With DFT-LDA, we obtain for NiAs-type CrTe (P63/mmc) a heat of formation of 0.15 eV per atom.

Calculations on Au2Al2GeO6 (C2/m) with DFT (PBEsol) yield a mean distance between the gold site and the 4 closest atoms of 2.467 Å.